Simulation summary

According to HSE06, Fr2BiH (I4mm) has a calculated direct gap E_g^dir of 1.40 eV. According to HSE06+D3, BiPtTiO6 (P212121) has a calculated direct gap E_g^dir of 1.19 eV and a ρ of 8.63 g/cm^3. According to HSEsol, BaAgP (P63/mmc) has a calculated direct gap E_g^dir of 1.18 eV, a calculated band gap including spin-orbit coupling of 0.63 eV, a ρ of 6.06 g/cm^3 and an E_compound − E_competing phases of -81 meV per atom. According to HSE06, monoclinic In5KS8 (C2/m, No. 12) has a calculated direct gap E_g^dir of 2.41 eV and a calculated band gap including spin-orbit coupling of 2.32 eV. According to HSE06, triclinic ErO4Ru (P-1, No. 2) (remark: 4f levels left out) has a calculated direct gap E_g^dir of 1.88 eV. At the HSE06 level, monoclinic FO2Ru (C2/c, No. 15) shows a calculated direct gap E_g^dir of 1.16 eV, a ρ of 5.25 g/cm^3 and an E_compound − E_competing phases of 171 meV per atom. At the HSE06 level, Ti2SiN4 (Fd-3m) shows a calculated direct gap E_g^dir of 0.22 eV. At the r2SCAN+U level, tetragonal As2NiO4 (P42/mbc, No. 135) shows a calculated direct gap E_g^dir of 3.33 eV. According to HSE06, orthorhombic AlB3CoHO8 (Pna21, No. 33) has a calculated direct gap E_g^dir of 3.70 eV. According to HSE06, CsScGeSe4 (I-4) has a calculated direct gap E_g^dir of 3.25 eV. At the HSE06 level, rhombohedral beryllium carbonate (R-3c, No. 167) shows a calculated direct gap E_g^dir of 6.79 eV. At the HSE06 level, monoclinic copper(II) orthophosphate (P21/c, No. 14) shows a calculated direct gap E_g^dir of 3.87 eV and a ρ of 4.58 g/cm^3. At the HSE06+D3 level, Nb2MoO7 (C2/c) shows a calculated direct gap E_g^dir of 1.08 eV and a ρ of 5.68 g/cm^3. According to r2SCAN+rVV10, trigonal OSeZn2 (P3, No. 143) has a calculated direct gap E_g^dir of 0.71 eV. According to r2SCAN+U, monoclinic FeLi2O12P4 (Pc, No. 7) has a calculated direct gap E_g^dir of 3.81 eV. According to r²SCAN, triclinic Al2Mg2O5 (P-1, No. 2) has a calculated direct gap E_g^dir of 5.54 eV. At the HSE06 level, trigonal Ac5GdO8 (P3m1, No. 156) shows a calculated direct gap E_g^dir of 0.83 eV. According to r²SCAN, triclinic Ba3N4Zn3 (P-1, No. 2) has a calculated direct gap E_g^dir of 1.14 eV. At the HSE06 level, NiTcO3 (R-3) shows a calculated direct gap E_g^dir of 3.17 eV and a ρ of 6.52 g/cm^3. At the r2SCAN+U level, orthorhombic BaNiO4Y (Pnma, No. 62) shows a calculated direct gap E_g^dir of 0.61 eV. According to HSE06, monoclinic CdLiNaSe4Si (Pc, No. 7) has a calculated direct gap E_g^dir of 3.41 eV. At the r²SCAN level, monoclinic Ge2N4Ti (P21/m, No. 11) (nonmagnetic calculation) shows a calculated direct gap E_g^dir of 2.45 eV. According to r2SCANh, rhombohedral CsInO4Si (R3, No. 146) has a calculated direct gap E_g^dir of 4.72 eV and a ρ of 4.21 g/cm^3. According to HSEsol, RbCuFe2Se4 (P31) has a calculated direct gap E_g^dir of 1.71 eV, a calculated band gap including spin-orbit coupling of 1.61 eV, a ρ of 4.88 g/cm^3 and an E_compound − E_competing phases of 85 meV per atom.